Calculated properties

La₂NSeF (C2/m) by r2SCAN => formation energy per atom -2.71 eV atom⁻¹